Simulation summary

Cu4MgGa2Al2O4(AsO4)4 (P1) by r2SCAN+U -> electric field gradient (EFG) Vzz at magnesium nuclei 1.99 ×10²¹ V/m², EFG asymmetry parameter η at the Mg site 0.24, Mg quadrupolar coupling constant CQ (absolute value) 9.59 MHz, position of the highest-frequency peak in the magnesium NQR spectrum 2.84 MHz
BiF8Tl5 (No. 166) by r2SCAN shifted to the HSE06 gap + spin-orbit coupling -> direct absorption onset at α = 1 μm⁻¹ 4.02 eV, calculated absorption threshold measured from the band-gap energy 0.03 eV, direct absorption onset at α = 10 μm⁻¹ 4.55 eV, direct contribution to the absorption coefficient at 589 nm 0.00 per μm, ideal PCE at 0.5 μm absorber thickness (direct transitions only) 0.0 %